Calculated properties

Within HSE, LuNbO<sub>4</sub> in I4<sub>1</sub>/amd is found to have a calculated minimum direct band gap of 5.64 eV.
RbCaBr3 in Pnma was studied in r²SCAN, where its average volume per atom equals 35.1 Å³/atom.
Within r²SCAN, HfRuSi in P-62m is found to have an average volume per atom of 15.5 Å³/atom.
IrIn<sub>2</sub> in Fddd was studied in r²SCAN, where its density equals 11.69 g/cm^3, its decomposition energy (negative if stable) equals 29 meV/atom, its cohesive energy equals 4.23 eV per atom and its D(E<sub>F</sub>) equals 0.49 per eV per atom.
CaSbI<sub>2</sub> in P-3m1 was studied in rev-vdW-DF2, where its average volume per atom equals 38.5 Å³/atom.
SrTa<sub>2</sub>Cl<sub>12</sub> in Pa-3 was studied in HSE, where its calculated band-gap energy equals 4.14 eV.
BiMnTe<sub>2</sub>I in R3m was studied in r2SCAN+rVV10, where its average volume per atom equals 32.7 Å³/atom.
Within HSE, Ga<sub>2</sub>NbSbO<sub>8</sub> in P2 is found to have a calculated minimum direct band gap of 4.72 eV.
Within r2SCAN+rVV10, InI in Fm-3m is found to have a DOS effective mass of electrons m<sub>de</sub> of 0.68 mₑ, a smallest principal value of the conduction-band effective mass tensor of 0.29 mₑ, an effective electron mass m<sub>n</sub>* in the direction of largest mass of 0.29 mₑ, an interband spacing to the next-higher band at the electron band edge of 1.27 eV, a hole density-of-states effective mass of 0.60 mₑ and a hole effective mass in the lightest direction of 0.24 mₑ.
Within GGA-PBEsol, Li<sub>7</sub>Ba<sub>2</sub>Au in Amm2 is found to have a net magnetic moment μ of 0.00 μ_B/atom.
Within r²SCAN, RbScTe<sub>2</sub> in R-3m is found to have an average volume per atom of 34.3 Å³/atom.
Within r2SCAN+rVV10, La<sub>2</sub>H<sub>3</sub> in P-3m1 is found to have a largest site-resolved magnetic moment of 0.09 Bohr magnetons, a volume magnetization μ<sub>0M</sub> of 0.12 T and a modulus of the electron spin polarization P(E<sub>F</sub>) of 10 %.